First-principles data

The Mn_Ir-H_i pair in cubic Ir (#225) (108-site supercell, pair separation 4.30 Å, 1 common host neighbor, H coordinated by 6 Ir) was studied in r²SCAN, where its shortest H-Ir distance equals 1.95 Å.